Simulation summary

Task: estimate the r2SCAN+SOC result for TiNbMo4 (Cmmm).
Answer: theoretical band gap 0.00 eV

Task: estimate the AM05+U result for a vanadium atom occupying a W lattice site (7-fold site) in MoW2O8 (Amm2) (1 out of 6).
Answer: D(E) averaged from about 0.4 eV below to about 0.4 eV above E_F 0.226 states/eV per atom

Task: estimate the WC result for the (11-20) face of HfZrO (P3m1) (4.8 Å thick) (remark: doubtful: it includes the strain energy of another functional's geometry).
Answer: surface energy σ 2.12 J/m²

Q: What does HSE06 hybrid DFT give for the V(C)[0] defect (next to 3 Hf and 3 Mo) in Ti2Hf2MoC5 (R-3m) (cell size N_atoms = 40)?
A: The D(E) averaged from about 0.4 eV below to about 0.4 eV above E_F is 0.184 states/eV per atom.

Task: estimate the HISS result for the (100) face of RbZnInAs2 (C2/m) (20.2 Å thick).
Answer: theoretical direct band gap 1.185 eV

Task: estimate the MS-PBEl result for SrPt3 (R-3m).
Answer: D(E) averaged from about 0.4 eV below to about 0.4 eV above E_F 0.571 states/eV per atom

Task: estimate the DFT (PBEsol) result for KPtF6 (R-3m).
Answer: volume 15.3 A^3/atom

Q: What does rVV10 give for a 2D form of SrCaI4 (P2/m) (1-layer slab)?
A: The harmonic mean of the directional hole effective masses is 0.613 m₀.

Task: estimate the r2SCAN+D3(BJ) result for the Ag(i)[0] defect in AgCu2BiF8 (I422) (cell size N_atoms = 24).
Answer: theoretical largest gap near E_F 1.443 eV and theoretical E_LUMO − E_HOMO 0.000 eV

Q: What does HISS give for the V(Se)[0] defect in Cd2Zn2S3Se (Amm2) (cell size N_atoms = 32)?
A: The theoretical largest gap near E_F is 2.365 eV and the theoretical E_LUMO − E_HOMO is 2.365 eV.

Task: estimate the BLYP result for the (11-20) face of HfV3C4 (R-3m) (6.0 Å thick).
Answer: work function 3.34 eV

Task: estimate the r2SCAN-L result for the W(Zr) defect in Y3ZrO (R-3m) (1 out of 7).
Answer: D(E) averaged from about 0.4 eV below to about 0.4 eV above E_F 1.153 states/eV per atom

Task: estimate the DFT (PBEsol) result for the (010) surface of Mg2ZnSi (Amm2) (7.8 Å film).
Answer: surface energy σ 0.95 J/m²

Task: estimate the PBEsol+SOC result for CuMoO4-III (remark: not the ground state).
Answer: D(E) averaged from about 0.4 eV below to about 0.4 eV above E_F 0.201 states/eV per atom, maximum local spin moment 0.557 μ_B and largest single-atom μ_orb (magnitude) 0.071 μ_B

Q: What does r2SCAN meta-GGA give for Zr4AuAg (P4/mmm)?
A: The volume is 21.2 A^3/atom.

Task: estimate the r2SCAN+D3(BJ) result for the V(Se)[0] defect (site 2 of 3) in WSe6ICl6 (P-1) (cell size N_atoms = 28).
Answer: D(E) averaged from about 0.4 eV below to about 0.4 eV above E_F 0.576 states/eV per atom